First-principles data

Task: estimate the DFT-PBEsol result for CuCrO4 (space group Cmcm).
Answer: computed band gap 0.0 eV

Task: estimate the hybrid DFT (HSE06) result for a Sr dopant on a Ba site (Sr<sub>Ba</sub>) in BaGeSiZn<sub>2</sub> (space group #107) (substituted fraction x = 1/5).
Answer: substitution energy 0.2 eV

Q: What does DFT-PBEsol give for Ca3Au3PSb2 (space group P-62m)?
A: The shear modulus (Hill average) is 30.89 GPa, the Young's modulus (Hill average) is 81.14 GPa, the elastic constant C11 is 120.2 GPa, the elastic constant C12 is 58.76 GPa, the elastic constant C13 is 49.49 GPa and the elastic constant C33 is 100.6 GPa.

Task: estimate the r²SCAN+rVV10+SOC result for Mo<sub>4</sub>TaTi<sub>2</sub>W<sub>2</sub> (space group #12) (remark: doubtful: it includes the strain energy of another functional's geometry).
Answer: formation energy -0.1 eV/atom

Task: estimate the DFT (r2SCAN) result for AsPtSr(11-20) (space group #187) (slab thickness = 6.4 Å).
Answer: density of states within about 0.2 eV of the Fermi level 0.867 states/eV per atom

Q: What does DFT-PBEsol give for an As dopant on a S site (As<sub>S</sub>) (site 4 of 4) in triclinic thallium antimony sulfide (substituted fraction x = 1/16)?
A: The substitution energy is 1.6 eV.

Task: estimate the hybrid DFT (HSE06) result for B substituting for Zn (site 2 of 4) in HgZn4Te5 (space group Cm) (1 in 12) (remark: doubtful: a missing or small moment may come from starting with too little spin, or none).
Answer: net spin moment of the cell 0.000 μB and largest spin moment on one atom 0.000 μB

Q: What does DFT (r2SCAN) give for a Mg dopant on a Mn site (Mg<sub>Mn</sub>) in Ir<sub>3</sub>Mn (space group #139) (substituted fraction x = 1/8)?
A: The lattice constant a is 3.823 Å, the lattice constant c is 7.669 Å, the mean distance from the doped site to its 12 nearest neighbours is 2.732 Å and the change in volume per atom is 0.423 %.